Simulation summary

formula; system; functional; remark; site-averaged aluminum effective coordination number; mean aluminum bond length ⟨d⟩ [Å]; average Bader effective charge of Al [e]; average number of cation neighbors of F; mean fluorine bond length ⟨d⟩ [Å]; average Bader effective charge of F [e]
slab model of the orthorhombic Pca21 ZrO2 (100) surface (free-standing, 6 cation layers); polar axis c, 1×2 cell, bare, doped with 1 Al for Zr and 1 F for O per 51 Å² cell, dopants in the middle layers; r2SCAN+rVV10; "not checked against measurements; the doped film is only metastable"; 5.9; 1.927; 2.53; 2; 2.150; -0.87